First-principles data

compound, symmetry, system, theory, remark, result, expt.
ordered Ge0.5Si0.5O2, P-6m2, -, r2SCAN meta-GGA, doubtful, harmonic average of the effective mass of holes over crystal directions 1.855 m_e, -
lead zirconium tin oxide (Pb3ZrSn2O9), P4mm, on the lattice of Pb3ZrTi2O9, optB88-vdW, -, harmonic average of the effective mass of holes over crystal directions 0.727 m_e, -
yttrium aluminum oxide (YAlO3), Imma, -1.5% uniaxial strain along [100], r2SCAN meta-GGA, doubtful, harmonic average of the effective mass of holes over crystal directions 0.983 m_e, -
Sc2AsPO8, I-4m2, -1.5% biaxial strain in the (001) plane, mBJ, -, harmonic average of the effective mass of holes over crystal directions 3.402 m_e, -
ScAl3O6, Cm, -, DFT (PBEsol), -, harmonic average of the effective mass of holes over crystal directions 3.918 m_e, -
ordered W0.5Mo0.5Se1.75Te0.25, Pm, -, optB88-vdW, -, harmonic average of the effective mass of holes over crystal directions 1.047 m_e, -
scheelite-type NaO4I, I41/a, -3% biaxial strain in the (001) plane, GLLB-SC, doubtful, harmonic average of the effective mass of holes over crystal directions 5.489 m_e, -
indium gallium aluminum phosphide (InGa3Al2P6), Cm, -, DFT (PBE), -, harmonic average of the effective mass of holes over crystal directions 0.246 m_e, -
ordered In0.5Ga0.5N, Cm, "+1.6% uniaxial strain along [100], other dimensions held", GLLB-SC, -, harmonic average of the effective mass of holes over crystal directions 0.230 m_e, -
SnGeO2, Cmc21, at 4.5 GPa, rev-vdW-DF2, -, harmonic average of the effective mass of holes over crystal directions 1.054 m_e, -
barium nickel fluoride (BaNiF4), Cmc21, +0.75% uniaxial strain along [100], LAK, doubtful, harmonic average of the effective mass of holes over crystal directions 8.004 m_e, -
ordered ZnIn0.5Al1.5O4, R-3m, at 12 GPa, DFT (PBEsol), -, harmonic average of the effective mass of holes over crystal directions 1.739 m_e, -
NaTlCl3, Fm-3m, -, DFT (PBE), -, harmonic average of the effective mass of holes over crystal directions 0.582 m_e, -
Cd4SnSiO8, P2/m, -, DFT (PBE), doubtful, harmonic average of the effective mass of holes over crystal directions 5.221 m_e, -
Sc2InGaO6, R3, -, DFT-LDA, -, harmonic average of the effective mass of holes over crystal directions 1.911 m_e, -
ordered Al0.75In0.25N, Pm-3m, -3% uniaxial strain along [110], DFT-LDA, doubtful, harmonic average of the effective mass of holes over crystal directions 0.407 m_e, -
ordered BaHf0.5Zr0.5O3, P4/mmm, -, LAK, doubtful, harmonic average of the effective mass of holes over crystal directions 1.318 m_e, -
orthorhombic Bi2Se3, -, -, DFT (PBE), -, harmonic average of the effective mass of holes over crystal directions 0.597 m_e, Bi2Se3 (R-3m): hole mass 0.12 m_e
lead titanium oxide (PbTiO4), Cmmm, +2.4% biaxial strain in the (001) plane, PW91, -, harmonic average of the effective mass of holes over crystal directions 1.875 m_e, -
ScInSi2O7, C2, -, DFT (PBE), -, harmonic average of the effective mass of holes over crystal directions 2.434 m_e; G_H 65.19 GPa; Young's modulus (Voigt–Reuss–Hill average) 171.3 GPa; ν (Hill average) 0.314; polycrystalline P-wave velocity 7.664 km/s, -
ordered AlSb0.8As0.2, R3m, -, PBE+D3(BJ), -, harmonic average of the effective mass of holes over crystal directions 0.193 m_e, -
scandium gallium oxide (ScGaO3), R32, -, r2SCAN meta-GGA, doubtful, harmonic average of the effective mass of holes over crystal directions 1.453 m_e, -
wurtzite BN, -, -1.6% biaxial strain in the (11-20) plane, vdW-DF-cx, -, harmonic average of the effective mass of holes over crystal directions 0.692 m_e; strain energy 10.23 meV per atom; half-trace of the in-plane stress tensor (compression negative) -17.63 GPa, -
ordered WSe1.25Te0.75, Cm, "+2.4% biaxial strain in the (100) plane, other dimensions held", rev-vdW-DF2, -, harmonic average of the effective mass of holes over crystal directions 0.828 m_e, -